PBEsol gives Mn substituting for Cu in Cu [Fm-3m] (6.25% Mn) a density of states within about 0.4 eV of the Fermi level of 0.376 states/eV per atom, a spin polarisation near the Fermi level of -21.83 %, a net spin moment of the cell of 3.942 μB and a largest spin moment on one atom of 3.525 μB.
r2SCAN gives the La_{Y} defect (14-fold site) in tetragonal Y4RuPt3 [P4/mmm, #123] (1 in 16) a density of states within about 0.4 eV of the Fermi level of 0.416 states/eV per atom.